Relaxed structures from a DFT study of the reaction Si3H8* → SiH3SiHSiH3* + H* on Si-terminated Mo3Si(110) precovered with 7.4 Br per nm²

They can include metastable forms and reference structures, such as a clean host or a free molecule. Learned potentials proposed many of the starting structures, and made any amorphous part.

A slab (Br10Mo48Si24), relaxed in rev-vdW-DF2 with the first 32 atoms held:
82
Lattice="11.9807 0 0 -3.9936 11.2955 0 0 0 25" pbc="T T F"
Si 5.99 0 6
Si 9.984 1.412 6
Si 1.997 2.824 6
Si 5.99 4.236 6
Si -1.997 5.648 6
Si 1.997 7.06 6
Si 5.99 8.472 6
Si -1.997 9.884 6
Mo 0.499 0.706 6.865
Mo 3.494 0.706 6.865
Mo -0.499 3.53 6.865
Mo 8.486 3.53 6.865
Mo 4.493 6.354 6.865
Mo 7.488 6.354 6.865
Mo 0.499 9.178 6.865
Mo 3.494 9.178 6.865
Mo 7.987 0.706 7.729
Mo 5.99 2.118 7.729
Mo 3.994 3.53 7.729
Mo 1.997 4.942 7.729
Mo 0 6.354 7.729
Mo -1.997 7.766 7.729
Mo 7.987 9.178 7.729
Mo 5.99 10.589 7.729
Mo 1.498 2.118 8.594
Mo 10.483 2.118 8.594
Mo 6.489 4.942 8.594
Mo 9.485 4.942 8.594
Mo 2.496 7.766 8.594
Mo 5.491 7.766 8.594
Mo -1.498 10.589 8.594
Mo 1.498 10.589 8.594
Si 3.983 1.412 9.441
Si 7.975 2.836 9.437
Si 0.018 4.227 9.421
Si 4 5.639 9.43
Si 7.99 7.077 9.437
Si -0.006 8.461 9.441
Si 3.993 9.892 9.429
Si 7.982 11.291 9.421
Mo 9.412 0.631 10.322
Mo 6.53 0.804 10.331
Mo 1.455 6.264 10.313
Mo -1.456 6.421 10.324
Mo -2.535 9.121 10.334
Mo 6.532 9.255 10.317
Mo 5.401 3.435 10.371
Mo 2.598 3.615 10.371
Mo -0.013 2.111 11.064
Mo 9.99 3.55 11.137
Mo 8.015 4.965 11.103
Mo 5.989 6.35 11.11
Mo 3.988 7.762 11.142
Mo 1.993 9.18 11.072
Mo 1.992 0.691 11.152
Mo -0.012 10.58 11.159
Mo 0.355 4.805 12.028
Mo 7.606 10.736 12.047
Mo 7.646 2.274 12.079
Mo 8.419 7.642 12.07
Mo -0.455 7.889 12.064
Mo 4.391 10.411 12.091
Mo 4.309 1.872 12.244
Mo 3.684 5.202 12.237
Si 9.961 1.4 12.687
Si 1.949 2.802 12.663
Si 6.031 4.262 12.668
Si 1.967 7.064 12.667
Si 5.997 8.53 12.703
Si 2.002 11.276 12.671
Si -1.971 5.721 12.854
Si -2.045 9.815 12.867
Br 7.133 3.313 14.531
Br 0.831 3.719 14.508
Br 11.054 0.413 14.581
Br 7.146 7.695 14.59
Br 0.831 7.763 14.586
Br 3.273 10.663 14.603
Br 4.122 1.78 14.751
Br 3.872 5.424 14.756
Br 9.864 5.443 15.141
Br -1.813 10.096 15.131
